DFT results

We ran GW (G0W0@r²SCAN) on Mg2GaAl3O8 (magnesium gallium aluminum oxide) in R3m, #160 (+2.4% equibiaxial strain in (10-10), other strain components zero) and found that its computed band gap is 6.0 eV. We ran PBEsol+D3(BJ) on Al2 As6 B1 Ga1 In2 in P1, #1 (Cm ordering, 30% unlike pairs) (remark: doubtful: the gap is so narrow that the bands may be crossed or inverted) and found that its computed band gap is 0.1 eV. We ran DFT (PBEsol) on C4 Co1 Cu1 N4 Se4 in I-4, #82 and found that its computed band gap is 0.0 eV. When H1 In1 O1 Se1 in P21/m, #11 is calculated with HSE06 hybrid DFT, the computed band gap is 1.8 eV. When Be2 Se2 Te1 Zn1 in I-4m2, #119 is calculated with evGW0@r²SCAN, the computed band gap is 3.3 eV. When TiPt8 in I4/mmm is calculated with vdW-DF-cx, the computed band gap is 0.0 eV. We ran r2SCAN meta-GGA on NbMnNi2 in I4/mmm (spins parallel) and found that its computed band gap is 0.0 eV. When C1 Cu1 N1 O1 in Cmcm, #63 is calculated with evGW0@r²SCAN, the computed band gap is 3.2 eV. We ran r2SCAN meta-GGA on Ca2Ru2O7 in Fd-3m and found that its computed band gap is 0.0 eV. We ran mBEEF on In2Al2NAs3 in Pmm2 (+2% uniaxial strain along [001], other dimensions held) and found that its computed band gap is 0.0 eV. When Ba3ZnSe4 in R-3c is calculated with r2SCAN meta-GGA, the computed band gap is 2.2 eV. When SrMgGe4 (strontium magnesium germanide) in P6/mmm, #191 is calculated with rSCAN, the computed band gap is 0.0 eV. When TaAg in Pm-3m is calculated with SCAN, the computed band gap is 0.0 eV. We ran PBEsol+DMFT on VPd5Te (vanadium palladium telluride) in P4/mmm, #123 (+1.5% [001] uniaxial strain) and found that its computed band gap is 0.0 eV. When RuNiSi (ruthenium nickel silicide) in P4/nmm, #129 is calculated with optB88-vdW, the computed band gap is 0.0 eV. When BaRh3Pb2 intermetallic in P6/mmm, #191 is calculated with HSE06 hybrid DFT, the computed band gap is 0.0 eV. When Ag3HfF7 (silver hafnium fluoride) in Cm, #8 (-1.2% [100] uniaxial strain) is calculated with HSE06 hybrid DFT, the computed band gap is 3.4 eV. We ran DFT (PBEsol) on Mn2FeAl3 intermetallic in P4/mmm, #123 and found that its computed band gap is 0.0 eV. When ScTaCoSi2 in C2/m (at 4 GPa) is calculated with BEEF-vdW, the computed band gap is 0.0 eV. When orthorhombic CaZrO3 in Pnma (at 4 GPa) is calculated with DD-r²SCANH, the computed band gap is 6.5 eV. When InSnO3 (indium tin oxide) in P-31m, #162 is calculated with HSE06 hybrid DFT, the computed band gap is 2.2 eV. When TaNi2Zn3 intermetallic in P4/mmm, #123 is calculated with r2SCAN meta-GGA, the computed band gap is 0.0 eV. When corundum-type Mg4Ta2O9 is calculated with HSE06 hybrid DFT, the computed band gap is 6.0 eV. We ran HISS on C15 ZrFe2 in Fd-3m and found that its computed band gap is 0.0 eV. We ran HSE06 hybrid DFT on Hg2 Mg4 S1 Te5 in P3m1, #156 (at 2 GPa) and found that its computed band gap is 0.0 eV. When Sr2Al2O5 in Immm is calculated with evGW0@r²SCAN, the computed band gap is 4.9 eV. We ran HSE12s on AuCu3-type LaPd3 and found that its computed band gap is 0.0 eV. When it is measured, the band gap is 0 eV (a metal, no gap). When YCo2P2 (yttrium cobalt phosphide) in I4/mmm, #139 is calculated with HSE06 hybrid DFT, the computed band gap is 0.0 eV. We ran HSE06 hybrid DFT on Cd6TeS5 in P31m and found that its computed band gap is 2.0 eV. When C29H23OP in Cc, #9 (at 2 GPa) is calculated with DD-r²SCANH, the computed band gap is 5.7 eV. When Mg5Zn3S8 in Pm is calculated with TM, the computed band gap is 2.9 eV. When Mg2Sn2HgTe5 in Cm is calculated with DFT (PBEsol), the computed band gap is 0.0 eV.